Calculated properties

α-Al₂O₃, substitutional La impurity at the Al site, charge +1, spin 1/2, about C1 symmetry, nucleus: Al with 6 O at 1.78 to 2.05 Å, 2.01 Å from the atom with the most spin by HSE06 (remark: the isotropic part lacks core polarization) => a_iso(²⁷Al) -12.3 MHz, axial hyperfine coupling constant b of ²⁷Al with A∥ = a + 2b 0.62 MHz
2H-AlN, substitutional O impurity at the N site next to a N monovacancy, charge +1, spin 1/2, about Cs symmetry, nucleus: Al with 3 N at 1.88 to 1.92 Å, 2.92 Å from the atom with the most spin by PBEsol on HSE06 geometries (remark: the isotropic part lacks core polarization) => a_iso(²⁷Al) 37.3 MHz, axial hyperfine coupling constant b of ²⁷Al with A∥ = a + 2b 7.21 MHz